Calculated properties

1. tungsten in Pm$\bar{3}$n, cubic, H diffusing interstitially, highest saddle point along the three-dimensional migration path, H with 3 W in its first coordination shell: r2SCAN vibrational quantum of H for the lower of two modes orthogonal to the reaction coordinate (rigid host) 218 meV, vibrational quantum of H for the higher of two modes orthogonal to the reaction coordinate (rigid host) 231 meV
2. zirconium carbide in Fm$\bar{3}$m, cubic, H at a vacancy trap on the Zr sublattice, H coordination: 5 Zr, host C off-site: r2SCAN lowest of the three local vibrational mode energies of H (host atoms fixed) 84 meV, H LVM energy (middle of 3 modes, fixed host) 87 meV, highest of the three localised-mode energies of hydrogen (frozen host) 136 meV
3. ruthenium dioxide in P4$_2$/mnm, tetragonal, H diffusing interstitially, highest saddle point on the [001] migration path, H adjacent to 2 O: r2SCAN (remark: run without spin, though r2SCAN would give the crystal moments) vibrational quantum of H for the lower of two modes orthogonal to the reaction coordinate (rigid host) 151 meV, vibrational quantum of H for the higher of two modes orthogonal to the reaction coordinate (rigid host) 194 meV
4. TiN in Fm-3m, interstitial H, most stable site, H next to 4 Ti and 4 N: r2SCAN lowest of the three local vibrational mode energies of H (host atoms fixed) 164 meV, H LVM energy (middle of 3 modes, fixed host) 164 meV, highest of the three localised-mode energies of hydrogen (frozen host) 164 meV
5. vanadium carbide in Fm$\bar{3}$m, cubic, bound H–vacancy pair, with the vacancy on the V site,, H coordination: 5 V, host C off-site: r2SCAN (remark: run without spin, though r2SCAN would give the crystal moments) lowest of the three local vibrational mode energies of H (host atoms fixed) 85 meV, H LVM energy (middle of 3 modes, fixed host) 87 meV, highest of the three localised-mode energies of hydrogen (frozen host) 131 meV
6. Co in P63/mmc, H trapped at a vacancy, ferromagnetic, H next to 5 Co: RPBE lowest of the three local vibrational mode energies of H (host atoms fixed) 59 meV, H LVM energy (middle of 3 modes, fixed host) 115 meV, highest of the three localised-mode energies of hydrogen (frozen host) 117 meV
7. TiC in Fm-3m, interstitial H, most stable site, H next to 1 C: r2SCAN lowest of the three local vibrational mode energies of H (host atoms fixed) 164 meV, H LVM energy (middle of 3 modes, fixed host) 164 meV, highest of the three localised-mode energies of hydrogen (frozen host) 284 meV
8. nickel monosilicide in Pnma, orthorhombic, H diffusing interstitially, H at the maximum of the energy profile for [010] diffusion, with 2 Ni and 1 Si as neighbors: r2SCAN vibrational quantum of H for the lower of two modes orthogonal to the reaction coordinate (rigid host) 84 meV, vibrational quantum of H for the higher of two modes orthogonal to the reaction coordinate (rigid host) 257 meV
9. niobium carbide in Fm$\bar{3}$m, cubic, H interstitial (H$_{\mathrm{i}}$), ground-state configuration, H adjacent to 1 C: r2SCAN lowest of the three local vibrational mode energies of H (host atoms fixed) 134 meV, H LVM energy (middle of 3 modes, fixed host) 134 meV, highest of the three localised-mode energies of hydrogen (frozen host) 306 meV
10. zirconium disilicide in Cmcm, orthorhombic, H diffusing interstitially, highest TS for 2D diffusion in the (010) plane, H coordination: 2 Si + 1 Zr: r2SCAN vibrational quantum of H for the lower of two modes orthogonal to the reaction coordinate (rigid host) 114 meV, vibrational quantum of H for the higher of two modes orthogonal to the reaction coordinate (rigid host) 185 meV
11. molybdenum monocarbide in P$\bar{6}$m2, hexagonal, H at a vacancy trap on the Mo sublattice, hydrogen with 1 C in its first coordination shell: r2SCAN lowest of the three local vibrational mode energies of H (host atoms fixed) 78 meV, H LVM energy (middle of 3 modes, fixed host) 136 meV, highest of the three localised-mode energies of hydrogen (frozen host) 290 meV
12. divanadium nitride in P$\bar{3}$1m, trigonal, bound H–vacancy pair, with the vacancy on the V site,, hydrogen with 5 V and 2 N in its coordination shell: r2SCAN lowest of the three local vibrational mode energies of H (host atoms fixed) 91 meV, H LVM energy (middle of 3 modes, fixed host) 113 meV, highest of the three localised-mode energies of hydrogen (frozen host) 166 meV
13. vanadium aluminum carbide in P6$_3$/mmc, hexagonal, H interstitial (H$_{\mathrm{i}}$), another low-energy site, H with 1 Al and 3 V neighbors, 1.53 Å from the nearest ideal Al lattice position: r2SCAN lowest of the three local vibrational mode energies of H (host atoms fixed) 163 meV, H LVM energy (middle of 3 modes, fixed host) 163 meV, highest of the three localised-mode energies of hydrogen (frozen host) 198 meV
14. ditantalum nitride in P$\bar{3}$1m, trigonal, H diffusing interstitially, highest TS for 2D diffusion in the (001) plane, H coordination: 3 Ta + 1 N: r2SCAN vibrational quantum of H for the lower of two modes orthogonal to the reaction coordinate (rigid host) 203 meV, vibrational quantum of H for the higher of two modes orthogonal to the reaction coordinate (rigid host) 239 meV
15. molybdenum phosphide in P$\bar{6}$m2, hexagonal, H at a vacancy trap on the Mo sublattice, hydrogen with 2 Mo in its first coordination shell: r2SCAN lowest of the three local vibrational mode energies of H (host atoms fixed) 87 meV, H LVM energy (middle of 3 modes, fixed host) 145 meV, highest of the three localised-mode energies of hydrogen (frozen host) 145 meV
16. titanium aluminide in P4/mmm, tetragonal, H diffusing interstitially, highest TS for 2D diffusion in the (001) plane, H coordination: 1 Al + 2 Ti: r2SCAN (remark: run without spin, though r2SCAN would give the crystal moments) vibrational quantum of H for the lower of two modes orthogonal to the reaction coordinate (rigid host) 182 meV, vibrational quantum of H for the higher of two modes orthogonal to the reaction coordinate (rigid host) 232 meV